Within harmonic transition-state theory on rev-vdW-DF2, the reaction Al(N(CH3)2)(EtCp)* → Al(EtCp)* + N(CH3)2* on Al/Co-terminated CoAl(110) (remark: this method missed its lab check on barriers) is found to have a log10 of the rate constant of the forward reaction in s⁻¹ at 200 °C of 3.2, a log10 of the rate constant of the forward reaction in s⁻¹ at 300 °C of 5.0, a log10 of the rate constant of the forward reaction in s⁻¹ at 400 °C of 6.2 and a log10 of the reverse rate coefficient in s⁻¹ per surface site at 300 °C, for unit coverages of the reacting species of 6.2.